First-principles data

CaAuBi$_2$ in I4/mmm; r²SCAN+rVV10; shortest Au–Bi bond length 2.97 Å; shortest Ca–Au bond length 3.22 Å; first-neighbor distance r(Bi–Bi) 3.29 Å
AgMnIn2Se4 in Fmm2; r²SCAN+rVV10; shortest Mn–Se bond length 2.52 Å; shortest In–Se bond length 2.65 Å; shortest Ag–Se bond length 2.66 Å
Mn7ZnN2 in P4/mmm; DFT (r2SCAN); shortest Mn–N bond length 1.91 Å; first-neighbor distance r(Mn–Mn) 2.70 Å; shortest Mn–Zn bond length 2.80 Å
Pd$_8$AgAl$_2$ in Immm; DFT (r2SCAN); shortest Pd–Al bond length 2.55 Å; first-neighbor distance r(Pd–Pd) 2.66 Å; shortest Pd–Ag bond length 2.72 Å
NiPt$_6$In in P4/mmm; DFT (r2SCAN); shortest Ni–Pt bond length 2.72 Å; first-neighbor distance r(Pt–Pt) 2.72 Å; shortest Pt–In bond length 2.79 Å
MgPtF6 in C2/m; r²SCAN+rVV10; shortest Pt–F bond length 1.93 Å; shortest Mg–F bond length 1.95 Å
Hf$_2$Zn$_3$Al in Fmmm; DFT (r2SCAN); first-neighbor distance r(Zn–Zn) 2.46 Å; shortest Zn–Al bond length 2.49 Å; shortest Hf–Zn bond length 2.91 Å; shortest Hf–Al bond length 2.94 Å
Ca$_4$PdZn in P4/mmm; DFT (r2SCAN); shortest Ca–Pd bond length 3.07 Å; shortest Ca–Zn bond length 3.13 Å
ordered Hf$_{0.2}$Zr$_{0.8}$Fe in P4/mmm; DFT (r2SCAN); shortest Hf–Fe bond length 2.73 Å; shortest Zr–Fe bond length 2.75 Å
Sr3EuRhO6 in R-3c; DFT (r2SCAN); shortest Rh–O bond length 2.08 Å; shortest Eu–O bond length 2.33 Å; shortest Sr–O bond length 2.55 Å
Ti$_4$W$_2$C$_3$P$_3$ in C2/c; DFT (r2SCAN); shortest W–C bond length 2.11 Å; shortest Ti–C bond length 2.14 Å; shortest Ti–P bond length 2.48 Å
BaWO2F4 in P2/c; DFT (r2SCAN); shortest W–O bond length 1.73 Å; shortest W–F bond length 1.90 Å; shortest Ba–F bond length 2.60 Å